Crystal & Space group & Case & Functional & Result & expt. \\
\hline
Mg3WO5 & C2/m & - & r²SCAN+U & theoretical density 5.70 g/cm^3; decomposition energy ΔE$_d$ (compound minus competing phases) 175 meV/atom & - \\
WMoO4 & P-421m & - & r²SCAN+U & theoretical density 8.07 g/cm^3; decomposition energy ΔE$_d$ (compound minus competing phases) 11 meV/atom & - \\
monoclinic KNbTe$_2$ & P2$_1$/m & - & r²SCAN+rVV10 & theoretical density 5.72 g/cm^3; decomposition energy ΔE$_d$ (compound minus competing phases) 44 meV/atom; energy of cohesion 3.96 eV atom⁻¹; DOS(E$_F$) 0.25 per eV per atom & - \\
TiNi2Zn & Fm-3m & - & r2SCAN meta-GGA & theoretical density 7.80 g/cm^3; decomposition energy ΔE$_d$ (compound minus competing phases) -16 meV/atom; energy of cohesion 4.28 eV atom⁻¹; DOS(E$_F$) 0.66 per eV per atom & - \\
trigonal LaGeSbO$_6$ & P312 & - & r2SCAN meta-GGA & theoretical density 5.97 g/cm^3; decomposition energy ΔE$_d$ (compound minus competing phases) -37 meV/atom; energy of cohesion 5.41 eV atom⁻¹ & - \\
triclinic BaCaMgWN$_4$ & P$\bar{1}$ & - & r2SCAN meta-GGA & theoretical density 5.83 g/cm^3; energy of cohesion 5.23 eV atom⁻¹ & - \\
tetragonal Zr$_2$TaNb$_6$Pb & P4/nmm & - & r2SCAN meta-GGA & theoretical density 9.41 g/cm^3; decomposition energy ΔE$_d$ (compound minus competing phases) 72 meV/atom; energy of cohesion 6.08 eV atom⁻¹; DOS(E$_F$) 1.12 per eV per atom & - \\
rhombohedral LuScO$_3$ & R$\bar{3}$ & - & r2SCAN meta-GGA & theoretical density 7.06 g/cm^3; decomposition energy ΔE$_d$ (compound minus competing phases) 47 meV/atom; energy of cohesion 7.19 eV atom⁻¹ & - \\
monoclinic ScIrSe$_3$ & P2$_1$/c & NM calculation & r²SCAN+rVV10 & theoretical density 7.68 g/cm^3; energy of cohesion 4.97 eV atom⁻¹ & - \\
rhombohedral Bi$_4$Ti$_3$O$_{12}$ & R$\bar{3}$ & - & r2SCAN meta-GGA & theoretical density 8.48 g/cm^3; decomposition energy ΔE$_d$ (compound minus competing phases) 67 meV/atom; energy of cohesion 5.24 eV atom⁻¹ & Bi4Ti3O12 (orthorhombic, Aea2): density 7.85 g/cm³ \\
TiRuO4 & Cmmm & - & SCAN & theoretical density 5.61 g/cm^3 & - \\
tetragonal CaDyNi$_3$P$_3$O & P4/nmm & - & r2SCAN meta-GGA & theoretical density 6.26 g/cm^3; decomposition energy ΔE$_d$ (compound minus competing phases) 17 meV/atom; DOS(E$_F$) 0.41 per eV per atom & - \\
cubic LiCuGa$_2$ & Fm$\bar{3}$m & - & r²SCAN+rVV10 & theoretical density 6.45 g/cm^3; decomposition energy ΔE$_d$ (compound minus competing phases) 76 meV/atom; energy of cohesion 3.14 eV atom⁻¹; DOS(E$_F$) 0.23 per eV per atom & - \\
monoclinic Y$_2$Ta$_3$Ge$_4$ & P2$_1$/c & - & r2SCAN meta-GGA & theoretical density 10.03 g/cm^3; decomposition energy ΔE$_d$ (compound minus competing phases) -44 meV/atom; energy of cohesion 6.00 eV atom⁻¹; DOS(E$_F$) 0.43 per eV per atom & - \\
tetragonal Zn$_4$In$_2$Te$_5$ & I4$_1$/amd & - & r²SCAN+rVV10 & theoretical density 5.60 g/cm^3; decomposition energy ΔE$_d$ (compound minus competing phases) 62 meV/atom; energy of cohesion 2.64 eV atom⁻¹; DOS(E$_F$) 0.16 per eV per atom & - \\
orthorhombic Ti$_3$Mo & Immm & - & r2SCAN meta-GGA & theoretical density 5.98 g/cm^3; decomposition energy ΔE$_d$ (compound minus competing phases) 18 meV/atom; energy of cohesion 4.97 eV atom⁻¹; DOS(E$_F$) 1.21 per eV per atom & - \\
hexagonal InTa$_3$Se$_6$ & P$\bar{6}$2m & - & GGA-PBEsol & theoretical density 7.64 g/cm^3; decomposition energy ΔE$_d$ (compound minus competing phases) -6 meV/atom; DOS(E$_F$) 0.52 per eV per atom & - \\
rhombohedral CdZnTeSe & R3m & - & r2SCAN meta-GGA & theoretical density 5.56 g/cm^3; decomposition energy ΔE$_d$ (compound minus competing phases) 33 meV/atom; energy of cohesion 2.51 eV atom⁻¹ & - \\
hexagonal HfTeSe & P6$_3$mc & - & r²SCAN+rVV10 & theoretical density 7.46 g/cm^3; decomposition energy ΔE$_d$ (compound minus competing phases) 16 meV/atom; energy of cohesion 5.21 eV atom⁻¹ & - \\
triclinic Sc$_3$Ti$_4$Ge$_2$N$_{10}$ & P$\bar{1}$ & - & r2SCAN meta-GGA & theoretical density 4.93 g/cm^3; decomposition energy ΔE$_d$ (compound minus competing phases) 265 meV/atom; energy of cohesion 5.85 eV atom⁻¹; DOS(E$_F$) 0.28 per eV per atom & - \\
orthorhombic NiAl$_4$ & Imma & - & r2SCAN meta-GGA & theoretical density 3.61 g/cm^3; decomposition energy ΔE$_d$ (compound minus competing phases) 29 meV/atom; energy of cohesion 4.10 eV atom⁻¹; DOS(E$_F$) 0.25 per eV per atom & - \\
triclinic Sb$_2$O$_2$BrF & P$\bar{1}$ & - & r²SCAN+rVV10 & theoretical density 5.17 g/cm^3; decomposition energy ΔE$_d$ (compound minus competing phases) 31 meV/atom; energy of cohesion 3.79 eV atom⁻¹ & - \\
trigonal Fe$_3$CoSi$_4$ & P3$_1$ & - & r2SCAN meta-GGA & theoretical density 6.51 g/cm^3; decomposition energy ΔE$_d$ (compound minus competing phases) 2 meV/atom; energy of cohesion 5.01 eV atom⁻¹; DOS(E$_F$) 0.16 per eV per atom & - \\
orthorhombic Ge$_2$Se$_3$ & Cmcm & - & r²SCAN+rVV10 & theoretical density 4.55 g/cm^3; decomposition energy ΔE$_d$ (compound minus competing phases) 28 meV/atom; energy of cohesion 3.48 eV atom⁻¹ & - \\